When Ga₄TeSe₃ [P2/m] is calculated with PBE+D3(BJ), the average volume per atom is 26 Å3/atom.

We ran PET-OMAD-S (machine-learned potential) on the (11-20) surface of Sr2AgAuBi2 [P-6m2] (9.8 Å film) and found that its surface formation energy is 0.7 J/m2.

When a zinc(II) sulfate(100) slab [I-4] (5.0 Å film) is calculated with SevenNet-l3i5 (machine-learned potential), the surface formation energy is 0.3 J/m2.

We ran PBEsol on CrTiO₄ [Cmmm] and found that its formation energy per atom is -2.5 eV/atom.